First-principles data

[G₀W₀@r2SCAN] Al4Cd4LiNa3P8 [P1], start: r²SCAN: minimum direct gap from r²SCAN-based G₀W₀ = 2.50 eV, difference between the direct and fundamental band gaps (G0W0 from r2SCAN) = 0.00 eV
[G₀W₀@r2SCAN] Hf2O8VY [I-42m]: minimum direct gap from r²SCAN-based G₀W₀ = 4.49 eV, difference between the direct and fundamental band gaps (G0W0 from r2SCAN) = 0.00 eV
[G₀W₀@r2SCAN] S7SeW4 [P6_3mc], start: r²SCAN: minimum direct gap from r²SCAN-based G₀W₀ = 2.16 eV, difference between the direct and fundamental band gaps (G0W0 from r2SCAN) = 0.41 eV
[G₀W₀@r2SCAN] Al2SbAs [I-42d], start: r²SCAN: minimum direct gap from r²SCAN-based G₀W₀ = 2.10 eV, difference between the direct and fundamental band gaps (G0W0 from r2SCAN) = 0.00 eV
[G₀W₀@r2SCAN] BaCaCdGa2GeO8 [Pc], start: r²SCAN: minimum direct gap from r²SCAN-based G₀W₀ = 4.99 eV, difference between the direct and fundamental band gaps (G0W0 from r2SCAN) = 0.03 eV
[G₀W₀@r2SCAN] Sc2S3 [Fddd]: minimum direct gap from r²SCAN-based G₀W₀ = 2.53 eV, difference between the direct and fundamental band gaps (G0W0 from r2SCAN) = 0.03 eV; vs experiment: band gap = 2.8 eV
[G₀W₀@r2SCAN] BaCa3O8 [P2/c], start: r²SCAN: minimum direct gap from r²SCAN-based G₀W₀ = 5.31 eV, difference between the direct and fundamental band gaps (G0W0 from r2SCAN) = 0.00 eV
[G₀W₀@r2SCAN] inverse perovskite GeOSr3 [Pnma], start: r²SCAN: minimum direct gap from r²SCAN-based G₀W₀ = 1.05 eV, difference between the direct and fundamental band gaps (G0W0 from r2SCAN) = 0.00 eV